Simulation summary

compound, system, theory, remark, result
"Al2O3(0001) (α phase, clean surface)", "P atom (bonded to 3 H, and to Al of the surface) of intact adsorbed PH3, coverage = 0.73/nm2", PBEsol ΔSCF on r²SCAN+rVV10 geometries, "its lab check passed, but had no case like this", "P 2p3/2 core ionization energy (relative to the vacuum level of the surface with no adsorbate, calibrated using one experimental peak) 137.65 eV"
bare InP(110), "surface P atom (bonded to 3 In, and to F of the adsorbate; 0.4 Å below the adsorbate-free surface's top heavy atom) beside reacted XeF2 (split into Xe (with no bond to the surface), F (on P) and F (on In)), coverage 0.68 per nm²", r²SCAN ΔSCF on r²SCAN+rVV10 geometries, "its lab check passed, but had no case like this; other products may be lower", "P 2p3/2 core ionization energy (relative to the vacuum level of the surface with no adsorbate, calibrated using one experimental peak) 135.25 eV; P 2p3/2 relative binding energy (substrate line set to zero) 1.93 eV; initial-state contribution to the P 2p3/2 core-level shift relative to the substrate peak 1.47 eV; core-hole screening contribution to the P 2p3/2 BE shift relative to the substrate signal 0.46 eV"
bare NiAl(110), "P atom (bonded to 2 Ni and 2 Al of the surface) of reacted PCl3 (split into P (on Al and Ni) and 3 × Cl (on Al and Ni)), coverage 1.08 per nm²", RPBE ΔSCF on r²SCAN+rVV10 geometries, "its lab check passed, but had no case like this; other products may be lower", P 2p3/2 core-level binding energy relative to EF (calibrated against one experimental peak) 127.98 eV
bare Mo(110), "P atom (bonded to 3 H, and to Mo of the surface) of intact adsorbed PH3, coverage 0.89 per nm²", r²SCAN ΔSCF on r²SCAN+rVV10 geometries, "its lab check passed, but had no case like this; at best metastable, as a reacted form is lower", P 2p3/2 core-level binding energy relative to EF (calibrated against one experimental peak) 129.56 eV
bare Rh(111) surface, "P atom (bonded to 3 H, and to Rh of the surface) of intact adsorbed PH3, coverage = 1.01/nm2", PBEsol ΔSCF on r²SCAN+rVV10 geometries, "its lab check passed, but had no case like this; at best metastable, as a reacted form is lower", P 2p3/2 core-level binding energy relative to EF (calibrated against one experimental peak) 130.59 eV